| compound | theory | remark | change in enthalpy on reaction, ΔH, at 298 K [eV] |
|---|---|---|---|
| Ru(CH2CHCHCH2)(CO)3 (g) + 11 H2O (g) = Ru (s) + 7 CO2 (g) + 14 H2 (g) | CCSD(T) with measured sublimation enthalpies | - | 3.53 |
| reaction Ti(CH3)2Cp2(g) + 7/2 [Al(N(CH3)2)3]2(g) → Al3Ti(s) + 2 Al(N(CH3)2)2(CH3)(g) + 2 AlCp(g) + 17 CH3NCH2(g) + 17/2 H2(g) | ωB97M(2) with measured sublimation enthalpies and rev-vdW-DF2's formation energy of the solid | the same calculation in ωB97M-V missed its lab check | 32.27 |
| reaction 1/2 [IrCl3]2(g) + 3/2 H2(g) → Ir(s) + 3 HCl(g) | ωB97M(2) with measured sublimation enthalpies | the same calculation in ωB97M-V missed its lab check | -1.93 |
| reaction MoOCl3(gas) + 3/2 H2(gas) ⟶ Mo(solid) + 1/2 O2(gas) + 3 HCl(gas) | ωB97M-V with measured sublimation enthalpies | this method missed its lab check | 1.56 |